Calculated properties

formula; symmetry; system; theory; result
ordered Sr0.2Ca0.8O; I4/m, No. 87; -; r²SCAN, averaged at 300 K, over all directions; mean hole effective mass m_h* 1.33 mₑ
Zn2PdO4; Cmmm, No. 65; (110) surface plane; DFT-r2SCAN; E_surf 1.14 J m-2
KCa4Hg2TlC16; P-3m1, No. 164; -; r²SCAN+rVV10; ΔH_f -0.15 eV/atom
NbV7O20; P1, No. 1; -; DFT-HSE06; calculated VBM–CBM gap 3.01 eV
Lu8O11; Cc, No. 9; (11-1) surface plane; DFT-r2SCAN; E_surf 1.28 J m-2
CaNiGe; P21/c, No. 14; (20-1) surface plane, NM calculation; DFT-r2SCAN; vacuum work function 3.02 eV
Ti9Ta3Sn6C8; Pm, No. 6; -; DFT-r2SCAN; "mass density 7.91 g/cm³; energy relative to competing phases 8 meV atom⁻¹; cohesion energy 6.39 eV/atom; DOS at E_F 0.38 per eV per atom"
Pd13Be11Al2; Cmmm, No. 65; -; DFT-r2SCAN; net magnetic moment μ 0.00 μ_B/atom
TiSi5O12; C2, No. 5; -; derived from the study of a defect (r²SCAN, against HSE06's band edges), and from the study of self-trapping (r²SCAN, with the carrier's self-interaction removed); ΔE for replacing h⁺ with H⁺ -1.75 eV
RhIn3; P42/mnm, No. 136; -; DFT-r2SCAN; "mass density 8.37 g/cm³; energy relative to competing phases -47 meV atom⁻¹; cohesion energy 3.55 eV/atom; DOS at E_F 0.19 per eV per atom"
Mg2IrCu3; R-3m, No. 166; -; DFT-r2SCAN; volume per atom 14.5 Å³/atom
Mg3FePt12; P4/mmm, No. 123; neutral Mg vacancy; DFT-r2SCAN; change in total supercell magnetisation on introducing a vacancy 0.62 μ_B